Ni2CuGa4 (I4/mmm) | DFT-HSE06 | lowest optical phonon at the zone centre (negative if imaginary): 59.01 cm⁻¹
Cu3 Ni1 Sc4 (P4/mmm, tetragonal) | optB86b-vdW | density of states within about 0.2 eV of the Fermi level: 0.759 states/eV per atom